First-principles data

| compound | symmetry | system | method | remark | result |
|---|---|---|---|---|---|
| tetragonal ordered Mg0.2Zn0.8Se | I-4 | temperature: 600, bands: hse06, carriers: electrons, doping: 19 | AMSET without the carriers' screening of phonons (r2SCAN's bands fitted to HSE06's, with spin-orbit coupling) | - | Seebeck coefficient calculated with AMSET at 600 K and an electron concentration of 10¹⁹ cm⁻³ -166 uV/K; AMSET-calculated power factor (PF) at 600 K, maximised over electron concentration 4.0 μW/(cm K²); peak n-type thermoelectric power factor S²σ at 600 K along the most favorable axis, from AMSET 4.1 μW/(cm K²); best-to-worst-axis S²σ ratio at 600 K from AMSET, at the electron concentration that maximizes the best-axis S²σ 1.0; peak n-type ZT at 600 K with an assumed lattice thermal conductivity 0.20 |
| rhombohedral GeSb3Se6 | R3 | - | r2SCAN, for the best-conducting or the mean polarisation | above a zero of ε1 at 0.40 eV that is too damped to count | energy ħω_pl of the lowest plasma resonance (highest-conductivity or mean polarisation) 17.51 eV |